Computed values

When LiInMo2O8 [C2/c] (at 600 K) is calculated with r²SCAN, the κL along a is 2.0 W/mK, the κL along b is 1.9 W/mK and the κ_lat (c axis) is 2.6 W/mK. We ran r²SCAN+U on BaSr2Fe2O6 [I4/mmm] (at 600 K) and found that its κph is 2.3 W/mK, its isotopically pure lattice thermal conductivity is 2.3 W/mK, its κ_lat (grain size 100 nm) is 2.0 W/mK, its lattice thermal diffusivity (D_lat) is 0.84 mm²/s, its isochoric volumetric heat capacity is 2.71 MJ/(m³ K) and its heat-capacity-weighted anharmonic linewidth-to-frequency ratio in percent is 7.9. When 2H-YCuO2 [P63/mmc] is calculated with r²SCAN, the pressure derivative of the highest mode frequency is 6.7 cm-1/GPa, the −d ln ω_max/d ln V is 1.13, the γ_min for phonon modes with ω ≥ 50 cm-1 is -0.5 and the incompressibility is 124 GPa. When Ca3SbP [Pnma] (at 600 K) is calculated with r²SCAN+rVV10, the κL along a is 0.76 W/mK, the κL along b is 0.87 W/mK and the κ_lat (c axis) is 0.74 W/mK. We ran HSE06 + spin-orbit coupling on RhSbSe [P213] and found that its undoped electrical conductivity over relaxation time at 600 K is 0.00032 ×10¹⁸ per Ω m s and its undoped electrical conductivity over relaxation time at 900 K is 0.023 ×10¹⁸ per Ω m s. When CaCuGe2O6 [P21/c] is calculated with r²SCAN, the rms atomic displacement of calcium per Cartesian direction at 0 K is 0.050 Å, the rms atomic displacement of copper per Cartesian direction at 0 K is 0.041 Å, the rms atomic displacement of germanium per Cartesian direction at 0 K is 0.035 Å and the rms atomic displacement of oxygen per Cartesian direction at 0 K is 0.057 Å. When ZrTc2 [P63/mmc] is calculated with r²SCAN, the electrical resistivity at 300 K is 89.0 μΩ·cm. We ran r²SCAN + spin-orbit coupling on SrRh2B2 [Fddd] (remark: The undoped crystal's own electrons and holes change the coefficient by 10 μV/K or more up to 10²¹ per cm³ at 300 K, up to 10²¹ at 600 K and up to 10²¹ at 900 K, and the second set's often at heavier doping and lower temperature too. Those values hang on the overlap, and on giving electrons and holes the same relaxation time. r2SCAN can close a real gap. HSE06 gives these bands no gap) and found that its S_undoped(300 K) is 13 μV K⁻¹, its S_undoped(600 K) is 21 μV K⁻¹ and its S_undoped(900 K) is 21 μV K⁻¹.